Calculated properties

Q: What does HSE06 on r2SCAN geometries give for an O atom (bonded to 1 In, 1 Ga and 1 Zn; 3.59 Å from the defect) at an O vacancy (charge +2; the missing O was bonded to 1 In, 1 Ga and 1 Zn; nearest metals Ga at 1.8 Å, Zn at 1.8 Å, In at 2.2 Å, Zn at 2.8 Å and Zn at 3.3 Å) in a-InGaZnO4 (low density, 5.53 g/cc) (remark: such values missed their lab check; a learned potential made the glass)?
A: The C_Q(¹⁷O) is -5.44 MHz.

Q: What does r2SCAN+rVV10 on rev-vdW-DF2 geometries give for an ordered monolayer of the amine C10H6F17N (R-NH2 → RNH2*, R = 1H,1H,2H,2H-perfluorodecyl) on pristine (111) facet of Cu (2.6 molecules/nm², 1 per cell) (remark: this kind of calculation missed its lab check; such changes were mostly too negative)?
A: The ΔWF upon coating is -1.06 eV.

Q: What does DFT-PBEsol give for orthorhombic (oIII, Pca2_1) HfO2 with 4.69% of its oxygen sites left vacant without charge compensation (mechanically free, Hf32O61 cell, monodomain, long axis as 1, polarization as 3, sign of P taken from the fluorite reference) (remark: not checked against measurements)?
A: The stiffness coefficient C44 is 90 GPa, the stiffness coefficient C55 is 92 GPa and the stiffness coefficient C66 is 133 GPa.

Task: estimate the ωB97M-V//ωB97X-D3(BJ) result for the gas-phase dissociative ionization e⁻ + GaMeI → GaMe⁺ + I + 2 e⁻ (remark: not checked against measurements).
Answer: thermodynamic threshold (T = 0 K) 9.40 eV

Task: estimate the harmonic transition-state theory on RPBE//rev-vdW-DF2 result for the reaction RuCl3* → RuCl2* + Cl* on Al-terminated RuAl(100).
Answer: log10(k_rev/s⁻¹) at 300 °C, per site at unit coverages 5.6

Task: estimate the DFT-r2SCAN result for Ti_In with added H near the a-Al2O3/a-In3GaZn2O8 interface (in the amorphous In3GaZn2O8, 2.3 Å away from interface 1) (remark: one site in one model; not checked against measurements).
Answer: detachment energy of hydrogen as a free atom when the Fermi level lies at the valence band edge of amorphous In3GaZn2O8 4.43 eV, energy required to remove the H atom to a free atom, with the Fermi level at midgap of amorphous In3GaZn2O8 3.83 eV and hydrogen binding energy (positive when bound, relative to the free atom) for EF at the bottom of the conduction band of amorphous In3GaZn2O8 3.24 eV

Task: estimate the r2SCAN with HSE06 band edges result for substitutional Mn on the Y site in YAl3N4 (Cm) (ordered alloy) (remark: such peaks were too low in GaN; this method missed its lab check on levels).
Answer: PL band maximum ħω_max for radiative capture of a CBM electron in charge state +1 1.07 eV

Task: estimate the r2SCAN+rVV10 result for H2Se adsorbed on fluorinated monoclinic HfO2(-111), with 18.3 F per nm² (coverage 0.76 per nm², intact) (remark: the surface is metastable, as it has a lower form; a bond of the surface opens).
Answer: surface distortion energy 0.39 eV, distortion energy of the adsorbate, E_dist,ads 0.00 eV, adsorbate-surface interaction energy relative to the deformed fragments -1.02 eV, Ec^nl contribution to E_ads -0.22 eV, change in zero-point vibrational energy on adsorption 0.09 eV and highest adsorbate harmonic frequency 2434 cm⁻¹

Task: estimate the RPBE//rev-vdW-DF2 result for the reaction SiH3Cl* → SiH3* + Cl* on Si-terminated CoSi2(111) precovered with 16.1 Si per nm² (1.12 nm² cell) (remark: not checked against measurements).
Answer: reaction energy with each species adsorbed separately -0.78 eV

Q: What does B3LYP-D4/C-PCM give for the second transition state in the aqueous oxidation of the Si-Ge bond of SiH2(OH)-Ge(SiH3)3 (a cluster model of SiGe) by H2O2 (3 further explicit waters, etchant at 1 mol/L, multistep oxidation; at this point: 2 H transfers)?
A: The silicon–germanium separation along the bond to the leaving group is 2.443 Å and the abs(ν_imag) is 407 cm⁻¹.

Task: estimate the DD-RSH-CAM result for substitutional F on the O site in monoclinic gallia (at the 4i position with 3 Ga nearest neighbours at 1.91 Å on average) (remark: this method missed its lab check).
Answer: highest stable defect charge state 1 e and lowest thermodynamically stable charge state 0.00 e

Q: What does r2SCAN+rVV10 give for a Ta atom (in Cl5Ta; bonded to 5 Cl, and to O of the surface) of reacted TaCl5 (inserted into a surface Si-O bond) on SiO2 (amorphous, dried, strained and exposed Si, free OH: 1.4/nm²) (surface concentration Γ = 0.69 nm⁻²) (remark: one small patch, and a learned potential made the glass; the surface is metastable, as it has a lower form; other products may be lower)?
A: The minimum Ta–Cl bond length is 2.26 Å, the maximum bond distance r_max(Ta–Cl) is 2.74 Å, the tantalum–oxygen bond distance to the surface is 1.92 Å and the height relative to the topmost heavy atom of the surface before adsorption is 0.0 Å.

Q: What does B3LYP-D4/C-PCM with no outer waters give for aqueous [Ge(OH)3(H2O)2]⁺ (trigonal bipyramidal, singlet)?
A: The O–H distance for the bond involving the most positive hydrogen atom is 0.975 Å, the ZPE is 241.9 kJ/mol and the CN_Ge is 5.

Q: What does scalar-relativistic MP2 give for a two-atom system of uncharged Kr and Sr in free space (lowest electronic state found, relative to the separated-atom limit) (remark: not checked against measurements)?
A: The pair potential V(r) at r = 1.5 Å is 36.36 eV, the pair potential V(r) at r = 1.6 Å is 26.30 eV, the pair potential V(r) at r = 1.8 Å is 13.83 eV, the pair potential V(r) at r = 2 Å is 7.248 eV, the pair potential V(r) at r = 2.2 Å is 3.800 eV and the pair potential V(r) at r = 2.4 Å is 2.025 eV.

Q: What does ωB97M-V/SMD//B3LYP-D4 give for the SiH2(OH)-Ge(SiH3)3 + HO2⁻ reaction in aqueous solution (Si–Ge bond oxidation, SiGe cluster model) (extra explicit H2O: 3, etchant: 1 mol/L, reaction type: multistep oxidation) (remark: this method missed its lab check; ωB97M-V's barriers for Ge and SiGe are far above those from measured etch rates)?
A: The gas-phase electronic component of the free-energy barrier at 25 °C is 24.1 kJ/mol, the ΔΔG‡_solv (continuum model, 25 °C) is 6.6 kJ/mol, the zero-point correction to the Gibbs free energy barrier at 25 °C is -1.3 kJ/mol, the ΔH_therm contribution to ΔG‡(25 °C) is -1.7 kJ/mol and the entropic contribution (−TΔS‡) to the Gibbs free energy of activation at 25 °C is 3.5 kJ/mol.

Q: What does LDA on r2SCAN+rVV10 geometries give for a freestanding (001)-oriented Hf0.5Zr0.5O2 thin film 2 cation layers thick, cut from the ferroelectric orthorhombic Pca2_1 phase (P ∥ c, alternating Hf/Zr planes, 2 H2O(ads) per face and 1 H⁺ moved (P+ face → P− face) per 26 Å²) (remark: not checked against measurements)?
A: The E_surf (mean of both faces, relative to the crystal and free H2O at 0 K) is -0.57 J/m^2, the energy with respect to the bulk monoclinic (P21/c) phase and isolated H2O at 0 K is -428.9 meV per cation and the bulk energy difference ΔE, parent phase minus monoclinic (P21/c) phase is 43.9 meV per cation.